DFT results

## the gas-phase dissociation MeNH2 → CH2NH2 + H, parent molecule: methylamine
ωB97M-V//ωB97X-D3(BJ) results
remark: not checked against measurements
bond dissociation energy at 0 K: 3.89 eV

## the gas-phase dissociation GaMe2F → GaMeF + CH3
CCSD(T)//ωB97X-D3(BJ) results
remark: not checked against measurements
bond dissociation energy at 0 K: 3.25 eV

## removal of NCO from gaseous Si(NCO)4 to leave Si(NCO)3
ωB97M-V//ωB97X-D3(BJ) results
remark: not checked against measurements
bond dissociation energy at 0 K: 5.38 eV

## gas-phase dissociation SnMe(NMe2)3 → SnMe(NMe2)2 + NMe2
r2SCAN-D4//ωB97X-D3(BJ) results
remark: not checked against measurements
bond dissociation energy at 0 K: 2.09 eV

## the gas-phase dissociation CaF → Ca + F
PBE0-D3(BJ)//ωB97X-D3(BJ) results
remark: not checked against measurements
bond dissociation energy at 0 K: 5.52 eV

## the gas-phase dissociation Cu(acac)(NCMe) → Cu(NCMe) + acac, NCMe: acetonitrile, acac: acetylacetonato
B2GP-PLYP-D3(BJ)//ωB97X-D3(BJ) results
remark: not checked against measurements
bond dissociation energy at 0 K: 4.37 eV

## gas-phase CHF3 fragmenting into CF3 and atomic hydrogen
PBE0-D3(BJ)//ωB97X-D3(BJ) results
remark: not checked against measurements
bond dissociation energy at 0 K: 4.32 eV

## the gas-phase dissociation SbF → Sb + F
B2GP-PLYP-D3(BJ)//ωB97X-D3(BJ) results
remark: not checked against measurements
bond dissociation energy at 0 K: 4.12 eV

## removal of CF3 from gaseous CF3CF2CH3 to leave CH3CF2, parent molecule: 1,1,1,2,2-pentafluoropropane
r2SCAN-D4//ωB97X-D3(BJ) results
remark: not checked against measurements
bond dissociation energy at 0 K: 3.72 eV

## gas-phase CHClI2 fragmenting into CHI2 and atomic chlorine
ωB97M-V//ωB97X-D3(BJ) results
remark: not checked against measurements
bond dissociation energy at 0 K: 3.15 eV

## the gas-phase dissociation Ru(OH) → Ru + OH
PBE0-D3(BJ)//ωB97X-D3(BJ) results
remark: not checked against measurements; an atom's spin-orbit lowering may be too small
bond dissociation energy at 0 K: 3.19 eV

## the gas-phase dissociation SiF2ClI → SiF2Cl + I
PBE0-D3(BJ)//ωB97X-D3(BJ) results
remark: not checked against measurements
bond dissociation energy at 0 K: 3.25 eV